CaMo6Se8 (R-3), Te substituting for Se (next to 1 Ca and 3 Mo), 1 in 16
functional: r2SCAN
lattice constant a: 9.618 Å
c lattice constant: 12.06 Å
mean distance between the dopant and its 4 nearest neighbours: 2.747 Å
relative variation of the volume per atom: 1.354 %

rhombohedral BiFeO$_{3}$ (R3c), P$_{\mathrm{Bi}}$, sublattice concentration 1/8
functional: HISS
calculated maximum bandgap in the neighbourhood of the Fermi energy: 3.701 eV
calculated E$_{LUMO}$ − E$_{HOMO}$: 3.701 eV
M$_{tot}$ per cell: 0.000 μB
largest local magnetic moment (spin contribution): 4.164 μB

Cs$_{2}$CaI$_{4}$ (I4/mmm)
functional: SevenNet-0 (machine-learned potential)
formation energy: -1.7 eV atom⁻¹

SrHI, S substituting for I in a sheet, 1 in 8
functional: r2SCAN
M$_{tot}$ per cell: 1 μB